Calculated properties

We ran G₀W₀@HSE06 on SbScTe [No. 62] (start: HSE06) and found that its minimum direct energy gap E_g from HSE06-based G₀W₀ is 0.81 eV and its smallest vertical gap relative to the band gap E_g, both from HSE06-based G₀W₀ is 0.52 eV.
We ran G₀W₀@HSE06 on BeZnGe2As4 [I-42m] (start: HSE06) and found that its minimum direct energy gap E_g from HSE06-based G₀W₀ is 1.04 eV and its smallest vertical gap relative to the band gap E_g, both from HSE06-based G₀W₀ is 0.26 eV.
When Sc3MoN4 [P-1] (start: HSE06) is calculated with G₀W₀@HSE06, the minimum direct energy gap E_g from HSE06-based G₀W₀ is 0.70 eV and the smallest vertical gap relative to the band gap E_g, both from HSE06-based G₀W₀ is 0.20 eV.
We ran G₀W₀@HSE06 on BiLuTe₃ [No. 160] (start: HSE06) and found that its minimum direct energy gap E_g from HSE06-based G₀W₀ is 1.33 eV and its smallest vertical gap relative to the band gap E_g, both from HSE06-based G₀W₀ is 0.06 eV.
We ran G₀W₀@HSE06 on Ca₂In₂S₄Se [No. 164] (start: HSE06) and found that its minimum direct energy gap E_g from HSE06-based G₀W₀ is 1.84 eV and its smallest vertical gap relative to the band gap E_g, both from HSE06-based G₀W₀ is 0.00 eV.
We ran G₀W₀@HSE06 on GaHgSbTe [No. 160] (start: HSE06) and found that its minimum direct energy gap E_g from HSE06-based G₀W₀ is 0.33 eV and its smallest vertical gap relative to the band gap E_g, both from HSE06-based G₀W₀ is 0.00 eV.
When OTe₃Zn₄ [No. 215] (start: HSE06) is calculated with G₀W₀@HSE06, the minimum direct energy gap E_g from HSE06-based G₀W₀ is 0.83 eV and the smallest vertical gap relative to the band gap E_g, both from HSE06-based G₀W₀ is 0.00 eV.
We ran G₀W₀@HSE06 on Au2InGaO4 [P-3m1] (start: HSE06) and found that its minimum direct energy gap E_g from HSE06-based G₀W₀ is 3.32 eV and its smallest vertical gap relative to the band gap E_g, both from HSE06-based G₀W₀ is 1.79 eV.